{"compound": "Ni₄Hf₄Si₅Ge₃", "space_group": "Cm", "method": "HSE06", "calculated Eg [eV]": 0.0}